First-principles data

rev-vdW-DF2//r2SCAN+rVV10 predicts that the etch step (*N)2(*NH)Sn(NH2) + HF(g) → (*N)2(*NH)SnF + NH3(g) (HF replacing NH2; Sn in place of the reacting Si atom) on β-Si3N4(0001) surface with 6.0 NH2 groups and 6.0 NH groups per nm² (1.50 nm² cell) (remark: r2SCAN+rVV10 missed its lab check on barriers) has a forward barrier from the adsorbed state of 0.29 eV, a ΔE‡ measured from the separated reactants of -0.56 eV and a transition-state energy relative to the adsorbed products of 0.27 eV.

r2SCAN on r2SCAN+rVV10 geometries gives the reaction Ta-O + H2S → Ta-SH + H-O of one molecule with one Ta-O bond in vitreous Ta2O5 (at one 1.94 Å bond picked for a low product, with the attacked Ta bonded to 6 O, and the leaving O to 2 Ta at an angle of 133° to the bond) (remark: barely checked against measurements; a learned potential made the glass; other bonds change too; probably about 0.2 eV too low, to judge by coupled cluster on molecules; the search is unsure in glasses with a metal; includes the molecule's move from another atom, where it may react more easily; the attacked bond doesn't fully break; a higher saddle may lie on the way) a reaction barrier measured from the molecule's most stable state beside the bond of 3.60 eV.

HSE06-D3(BJ)//r2SCAN+rVV10 gives the reaction O-AlCl2* + H2O → O-AlCl(OH)* + HCl (co-reactant's ligand exchange; following O-H* + AlCl3 → O-AlCl2* + HCl; the grafted Al is bonded to one O and one OH of the surface) on hydroxylated hexagonal La2O3(0001) surface with 10.0 OH/nm² (1.20 nm² cell) (remark: r2SCAN+rVV10 missed its lab check on barriers; other bonds change too; the barrier may be largely the molecule's release from another site; the products lie above the transition state; the saddle covers only part of the step; the saddle may be that of another motion) an Ea (relative to the adsorbed state) of 0.96 eV, an apparent barrier referenced to separated reactants of 0.13 eV and an overall activation energy, largest rise from any state to a later one, with desorption included of 2.01 eV.

rev-vdW-DF2//r2SCAN+rVV10 predicts that the reaction GaCl3(g) + NH2* → NH(GaCl2)* + HCl(g) (exchange with a surface group; the two bonds swap partners) at a surface Ga atom on otherwise adsorbate-free GaN(10-10) surface (a neighbouring N bears H, 1.32 nm² cell) (remark: not checked against measurements; the saddle covers only part of the step) has an Ea (relative to the adsorbed state) of 1.73 eV and an apparent barrier referenced to separated reactants of -0.80 eV.

rev-vdW-DF2//r2SCAN+rVV10 predicts that the etch step (*P)2(*PCl)GaCl → the surface without it + GaCl(g) (GaCl leaving; once the site has reacted with 1 Cl2) on clean GaP(110) slab (1.25 nm² cell) (remark: not checked against measurements; it's only for a move to another site; the saddle may be that of another motion) has an Ea of 2.57 eV, an ETS − E_products(ads) of 1.15 eV and an overall energy barrier, desorption included (largest energy rise from any state to any later state) of 2.57 eV.

ωB97M-V//r2SCAN+rVV10 predicts that the reaction O-Si(nPr)(OMe)2* + H2O + H2O → O-Si(nPr)(OH)(OMe)* + MeOH + H2O (co-reactant's ligand exchange; following O-H* + Si(nPr)(OMe)3 → O-Si(nPr)(OMe)2* + MeOH; the grafted Si is bonded to one O of the surface) on SiO2(101) surface (α-cristobalite) bearing 4.9 OH/nm² as single silanols (1.63 nm² cell) (remark: r2SCAN+rVV10 missed its lab check on barriers) has a kinetic barrier, largest minimum-to-TS energy rise of 1.35 eV, an apparent barrier referenced to separated reactants of 0.23 eV and a reverse barrier (largest rise from a minimum to a saddle) of 1.15 eV.

r2SCAN+rVV10 gives the reaction Sb(CH3)3(g) → Sb(CH3)2* + CH3* (dissociative adsorption; the two halves go to facing atoms of two dimer rows) at whichever two nearby dimer atoms give the lowest path (bare Ge and bare Ge) on bare Ge(001)-2×1 surface (2.56 nm² cell) (remark: this method missed its lab check on barriers) an Ea (relative to the adsorbed state) of 1.15 eV, an apparent barrier referenced to separated reactants of -0.35 eV and an activation energy for the back reaction of 1.45 eV.

ωB97M-V//r2SCAN+rVV10 gives the etch step *TiF + *O + HF(g) + HF(g) → *TiF-F + *O-H + HF(g) (HF splitting its H-F bond over TiF and O, with a second HF as the proton's relay) on fluorinated anatase TiO2(001), with 4.7 terminal F per nm² (1.28 nm² cell) (remark: not checked against measurements; a higher saddle may lie on the way; the saddle covers only a later part of the step) a forward barrier measured from an intermediate of 0.43 eV, an energy of the TS referenced to the separated reactants of -0.81 eV and an overall energy barrier, desorption included (largest energy rise from any state to any later state) of 0.68 eV.

rev-vdW-DF2//r2SCAN+rVV10 predicts that the reaction Ga(C2H5)3(g) → Ga(C2H5)2* + C2H5* (dissociative adsorption; Ga(C2H5)2 goes to the As atom and C2H5 to the Ga atom) at two bonded surface atoms (bare Ga and bare As) on bare GaAs(111)A(2×2) slab (1.66 nm² cell) (remark: r2SCAN+rVV10 missed its lab check on barriers) has an Ea (relative to the adsorbed state) of 0.16 eV, an apparent barrier referenced to separated reactants of -0.59 eV, an activation energy for the back reaction of 0.61 eV and an energetic span δE, max(Ej − Ei) with state j after state i of 0.16 eV.

HSE06-D3(BJ)//r2SCAN+rVV10 predicts that the reaction O-H* + O-SiCl3* → (O)2SiCl2* + HCl (later ligand exchange; following O-H* + SiCl4 → O-SiCl3* + HCl; the grafted Si is bonded to two O and one OH of the surface) on hydroxylated monoclinic HfO2(001), with 7.6 bridging OH per nm² (1.06 nm² cell) (remark: r2SCAN+rVV10 missed its lab check on barriers; the forward barrier counts from a state in which a bond has already changed) has an Ea, measured from an intermediate of 0.95 eV, an activation energy of the back reaction from an intermediate of 0.94 eV and an overall activation energy (maximum energy increase from any state to any later state, including desorption) of 1.10 eV.

HSE06-D3(BJ)//r2SCAN+rVV10 predicts that the reaction O-H* + Al(acac)3 → O-Al(acac)2* + Hacac (first ligand exchange) on hydroxylated α-Al2O3(0001), with 15.3 bridging OH per nm² (1.37 nm² cell) (remark: r2SCAN+rVV10 missed its lab check on barriers; a higher saddle may lie on the way; crowded by its periodic images; other bonds change too) has a forward barrier from the adsorbed state of 1.06 eV, an E(TS) − E(separated reactants) of -0.55 eV and a transition-state energy relative to the adsorbed products of 0.08 eV.

r2SCAN+rVV10 predicts that the reaction AsH2* + H* → AsH* + H2(g) (elimination from an adsorbed fragment; the group's H leaves with the other site's H) at two bonded surface atoms (Ge-AsH2 and Ge-H) on otherwise H-covered Si(110) (1.25 nm² cell) (remark: not checked against measurements) has an Ea of 1.76 eV and an overall activation energy (maximum energy increase from any state to any later state, including desorption) of 1.76 eV.

rev-vdW-DF2//r2SCAN+rVV10 gives the ligand transfer F* + Hhfac → hfac* + HF, which hands hfac to a top Sn atom (originally bonded to 6 F) on SnF4(001) slab (1.65 nm² cell) (remark: r2SCAN+rVV10 missed its lab check on barriers; a higher saddle may lie on the way) an activation energy Ea, referenced to the adsorbed state of 0.73 eV, an energy of the TS referenced to the separated reactants of 0.09 eV and an ETS − E_products(ads) of -0.01 eV.

r2SCAN on r2SCAN+rVV10 geometries gives the reaction Zn-O + H2O → Zn-OH + H-O of one molecule with one Zn-O bond in vitreous ZnSnO3 (at the bond with the lowest transition state found) (remark: barely checked against measurements; a learned potential made the glass; probably about 0.2 eV too low, to judge by coupled cluster on molecules; the search is unsure in glasses with a metal) a reaction barrier measured from the molecule's most stable state beside the bond of 0.47 eV.

HSE06-D3(BJ)//r2SCAN+rVV10 gives the reaction C2H5* → H* + C2H4(g) (β-hydride elimination; the group's β H atom goes to a surface N atom that is three or more bonds from its site) at two bonded surface atoms (In-C2H5 and N-H) on otherwise adsorbate-free InN(10-10) surface (1.61 nm² cell) (remark: not checked against measurements) an Ea of 1.34 eV.

rev-vdW-DF2//r2SCAN+rVV10 gives the ligand transfer F* + Hhfac → hfac* + HF, which hands hfac to a top Ga atom (originally bonded to 5 F) on GaF3(01-12) slab at its fivefold-coordinated site (2.01 nm² cell) (remark: r2SCAN+rVV10 missed its lab check on barriers; a lower path may exist) an activation energy Ea, referenced to the adsorbed state of 1.66 eV, an energy of the TS referenced to the separated reactants of 0.37 eV and an ETS − E_products(ads) of 1.11 eV.